Crystal, Space group, System, Method, Remark, Quadrupole coupling eQVzz/h of ⁹⁵Mo [MHz]
diamond cubic elemental silicon, "Fd-3m, No. 227", "molybdenum in an interstitial position, charge +1, spin 1/2, about C3v symmetry, nucleus: Mo with 10 Si at 2.43 to 2.80 Å, part of the defect and with the most spin", r2SCAN on HSE06 geometries, not checked against measurements; sensitive to the k-mesh, -1.09